With r2SCAN+rVV10, we obtain for Ca<sub>3</sub>NBr<sub>3</sub> in P2<sub>1</sub>/m a density of states effective mass for electrons of 1.2 m0, an effective density of states for electrons at T = 300 K of 3.2e+19 per cm³, a spacing of the two lowest CBs of 0.00 eV, a valence-band hole effective mass of 25 m0, a hole density-of-states effective mass of 21 m0 and a valence-band effective DOS at 300 K of 2.5e+21 per cm³.
Calculations on ZnAu<sub>2</sub>Ag<sub>6</sub> in C2/m with r2SCAN yield an Ag 4d PDOS per atom integrated over occupied states of 9.9, a DOS-weighted average of E − E<sub>F</sub> over occupied Ag 4d states of -4.74 eV, an Au 5d PDOS per atom integrated over occupied states of 9.8, a DOS-weighted average of E − E<sub>F</sub> over occupied Au 5d states of -4.59 eV, a Zn 3d PDOS per atom integrated over occupied states of 10 and a DOS-weighted average of E − E<sub>F</sub> over occupied Zn 3d states of -7.78 eV.
With r2SCAN, we obtain for CoV<sub>3</sub>Ti<sub>2</sub> in R-3m a hyperbolic spectral bandwidth Δ(ħω) of 0.00 eV and an average interband ε₂ between 800 and 2500 nm of 64.
Calculations on C22H27Cl2NPb in C2 with r2SCAN+rVV10 yield a density of states effective mass for electrons of 4.2 m0, an effective density of states for electrons at T = 300 K of 2.2e+20 per cm³, a spacing of the two lowest CBs of 0.03 eV, a valence-band hole effective mass of 8.2 m0, a hole density-of-states effective mass of 11 m0 and a valence-band effective DOS at 300 K of 9.2e+20 per cm³.
Calculations on Pt<sub>3</sub>LaBa<sub>4</sub>O<sub>12</sub> in C2/m with r2SCAN yield a nearest-neighbour bond length d(Pt–O) of 1.97 Å, a nearest-neighbour bond length d(La–O) of 2.32 Å and a nearest-neighbour bond length d(Ba–O) of 2.72 Å.
With r2SCAN+U, we obtain for W<sub>2</sub>CaO<sub>6</sub> in C2/m an E<sub>f</sub> of -2.5 eV atom⁻¹.
With r2SCAN+U+rVV10, we obtain for VInTlBr<sub>6</sub> in P-31c a V/N of 32 Å³ per atom.
Calculations on Ca2N2F in C2/c with r2SCAN yield a stiffness matrix element C<sub>11</sub> of 102 GPa, a stiffness matrix element C<sub>12</sub> of 50.4 GPa, a stiffness matrix element C<sub>13</sub> of 50.0 GPa, a stiffness matrix element C<sub>22</sub> of 102 GPa, a stiffness matrix element C<sub>23</sub> of 48.3 GPa and a stiffness matrix element C<sub>33</sub> of 161 GPa.
With r2SCAN, we obtain for GaTi<sub>4</sub>CN<sub>2</sub> in P6<sub>3</sub>/mmc a V/N of 11 Å³ per atom.
Calculations on CuTaTe3 in Pnma with r2SCAN+rVV10 yield a plasma energy of 1.09 eV, a Fermi velocity v<sub>F</sub> (rms) of 3.08 ×10⁵ m/s, a λ × ρ<sub>0</sub> of 143 ×10⁻¹⁶ Ω m², a minimum plasma frequency of 0.34 eV, an ω<sub>p</sub>,max of 1.76 eV and a ρ × λ (best axis) of 61.2 ×10⁻¹⁶ Ω m².
With r2SCAN+U, we obtain for Cs2LiNpCl6 in Fm-3m an E above hull of 3 meV/atom and a density of 3.95 g cm⁻³.
Calculations on Sn<sub>2</sub>Zn<sub>2</sub>Mg<sub>2</sub>La in R-3m with r2SCAN yield a La-5d N(E<sub>F</sub>) per eV per La atom of 0.66, a La-4f N(E<sub>F</sub>) per eV per La atom of 0.14, a Zn-3d N(E<sub>F</sub>) per eV per Zn atom of 0.005, a Sn-5s N(E<sub>F</sub>) per eV per Sn atom of 0.020 and a Sn-5p N(E<sub>F</sub>) per eV per Sn atom of 0.11.
Calculations on Ni<sub>8</sub>BaP<sub>4</sub> in I4/m with r2SCAN yield a Re ε<sub>r</sub> at 633 nm wavelength of -4.4 and an Im(ε) at 633 nm of 13.
Calculations on SnPTe<sub>3</sub> in Pc with r2SCAN+rVV10 yield a computed volume deformation potential of the minimum direct band gap of 1.80 eV and a bulk modulus (K) of 20.5 GPa.
Calculations on Ag2ZnMnO4 in P2/m with r2SCAN+U yield a principal EFG component V<sub>zz</sub> at the Zn site of 6.11 ×10²¹ V/m², an EFG asymmetry parameter η at the Zn site of 0.16, a size of the Zn NMR quadrupolar coupling C<sub>Q</sub> of 18.0 MHz, a highest Zn NQR frequency of 5.38 MHz, a principal EFG component V<sub>zz</sub> at the Mn site of -4.57 ×10²¹ V/m² and an EFG asymmetry parameter η at the Mn site of 0.75.
With r2SCAN, we obtain for RhYSi<sub>3</sub> in I4mm an E<sub>f</sub> of -0.8 eV atom⁻¹.
Calculations on MoTaTi in Cm with r2SCAN yield an average QTAIM atomic volume of Ti of 11.1 Å3, an average QTAIM atomic volume of Ta of 18.9 Å3 and an average QTAIM atomic volume of Mo of 20.2 Å3.
With r2SCAN, we obtain for Sn<sub>3</sub>In<sub>3</sub>Mg<sub>2</sub> in Pmmm an optical reflectivity R at 450 nm of 85 %, an optical reflectivity R at 550 nm of 84 %, an optical reflectivity R at 633 nm of 83 % and an optical reflectivity R at 650 nm of 83 %.
Calculations on C<sub>30</sub>H<sub>30</sub>Gd<sub>2</sub>N<sub>2</sub>O<sub>16</sub> in P-1 with r2SCAN+rVV10 yield a Pugh ratio (K/G) of 2.53, a longitudinal acoustic velocity of 4.18 km s⁻¹, a transverse wave speed c<sub>T</sub> of 2.13 km s⁻¹, an average sound velocity of 2.39 km s⁻¹, a Debye temperature (Θ<sub>D</sub>) of 331 K and an amorphous limit of the lattice thermal conductivity of 1.0 W/(m·K).
Calculations on Au<sub>6</sub>MgBa<sub>2</sub>Si in R-3m with r2SCAN yield a ρλ along the worst axis of 64.2 ×10⁻¹⁶ Ω m².
With r2SCAN+rVV10 shifted to the HSE06 gap, we obtain for PdRb<sub>2</sub>IBr<sub>3</sub> in Amm2 a long-wavelength refractive index of 1.86, a high-frequency dielectric constant ε<sub>∞</sub> of 3.46, a n(589 nm) of 1.95, a Δn(λ → ∞) of 0.302, a 589 nm birefringence of 0.401 and a photon energy at which the direct absorption coefficient reaches 1 μm⁻¹ of 2.96 eV.
Calculations on PuMg<sub>3</sub>Li<sub>2</sub>O<sub>6</sub> in C2/m with r2SCAN shifted to the HSE06 gap yield a n<sub>b</sub>(589 nm) of 1.81, a refractive index n<sub>a</sub> at 589 nm of 1.82 and a refractive index n for 589 nm light polarised normal to (001) of 1.89.
With r2SCAN, we obtain for Ni5GaB in P4/mmm an average net Bader charge per Ni atom of -0.03 e, an average net Bader charge per Ga atom of 0.45 e and an average net Bader charge per B atom of -0.28 e.
Calculations on Zn<sub>3</sub>Rh<sub>2</sub>Sr<sub>4</sub> in C2/m with r2SCAN yield a V/N of 27 Å³ per atom.
Calculations on C<sub>6</sub>H<sub>8</sub>IN<sub>3</sub>O<sub>2</sub> in P-1 with r2SCAN+rVV10 yield a nearest-neighbour bond length d(C–H) of 1.08 Å, a nearest-neighbour bond length d(O–N) of 1.24 Å, a nearest-neighbour bond length d(C–N) of 1.34 Å and a nearest-neighbour bond length d(C–I) of 2.16 Å.
Calculations on OsSr<sub>2</sub>K<sub>3</sub>O<sub>6</sub> in C2/m with r2SCAN shifted to the HSE06 gap yield a refractive index at 589 nm at 8° to the c axis of 1.94, a RI at 589 nm (almost normal to the bc plane) of 1.98 and a n<sub>b</sub>(589 nm) of 1.99.
With r2SCAN+rVV10, we obtain for C15H9BrN2O3S in P-1 an E<sub>f</sub> of 0.0 eV atom⁻¹.
Calculations on RhLa<sub>6</sub>Se<sub>3</sub>S<sub>2</sub> in C2/m with r2SCAN+rVV10 yield an average interband ε₂ between 800 and 2500 nm of 22.
With r2SCAN, we obtain for Fr2PdF5 in P4/mmm an energy separation to the next valence band of the same spin of 0.94 eV.
With r2SCAN, we obtain for La<sub>3</sub>Si<sub>2</sub> in Immm an absorption cross section per unit volume of a small sphere in water from 400 to 700 nm of 17 μm²/μm³ and an absorption cross section per unit volume of a small sphere in water from 700 to 1350 nm of 5.5 μm²/μm³.
Calculations on ZnPt<sub>2</sub>Ni in P4/mmm with r2SCAN yield a magnitude of the Ni spin magnetic moment with spin-orbit coupling of 0.86 Bohr magnetons, a magnitude of the Pt spin magnetic moment with spin-orbit coupling of 0.19 Bohr magnetons and a net spin moment with SOC of 1.16 μB per formula unit.
With r2SCAN+rVV10, we obtain for AlGaMgTe<sub>4</sub> in I-4 a K<sub>0</sub> of 32 GPa.